Computed values

1. Cd1 Te1 (space group P6$_{4}$22): r2SCAN+rVV10 modulus of elasticity in shear 18 GPa, elastic modulus 49 GPa [experiment: Cd1 Te1 (F-43m): shear modulus = 13.9 GPa (polycrystal); Cd1 Te1 (phase not stated): Young's modulus = 35.9 GPa (polycrystal, 77 K, hot-pressed Irtran)]
2. Mg2 P1 Sb3 Si2 (space group C2): HSE06 magnetic moment 0.00 μB per atom
3. Bi1 Fe1 O24 P6 Ti2 Zn2 (space group R3), gap: own, wavelength: 589, thickness: 500: r2SCAN+U with independent particles and r2SCAN+U's gap, where absorption reaches 1 per μm (remark: by direct transitions alone, 0.07 eV above the indirect gap) photon energy at α = 1 × 10⁴ cm⁻¹ 2.29 eV
4. As2 Ca1 Zn2 (space group P-3m1): the study of doping limits (r2SCAN, against HSE06's band edges) depth of the n-type pinning level below the bottom of the conduction band 0.30 eV, Fermi-level limit for hole doping, measured upward from the top of the valence band -1.09 eV
5. Mg4 Se5 Zn1 (space group R3m): r2SCAN+rVV10 D$_{calc}$ 3.67 g/cm³, energy relative to the most stable decomposition products 26 meV/atom, cohesive energy 3.56 eV per atom
6. Bi3 La1 Te6 (space group P2$_{1}$/m): r2SCAN+rVV10 D$_{calc}$ 7.14 g/cm³, cohesive energy 3.34 eV per atom
7. Hf7 O32 Y1 Zn16 (space group C2/m): r2SCANh calculated band gap 0.00 eV
8. Ni2 Rh1 Zr1 (space group Cmcm), (110) surface: r²SCAN specific surface energy 2.23 J/m^2
9. Al4 C5 Ta2 (space group R-3m): r²SCAN calculated band gap 0.00 eV
10. Co1 Cu1 Ge2 Mn1 (space group Pmma): r²SCAN bulk modulus K 135 GPa
11. Hf1 O3 Zn1 (space group R-3c): HSE06 E$_{form}$ -2.72 eV per atom
12. Pb2TeO5 (space group C2/c): HSE06+D3 calculated min. direct gap 3.72 eV, calculated electronic band gap E$_{g}$ with SOC included 3.28 eV, D$_{calc}$ 9.00 g/cm³, energy relative to the most stable decomposition products -30 meV/atom [experiment: density = 8.806 g/cm³ (ottoite, calculated from X-ray cell)]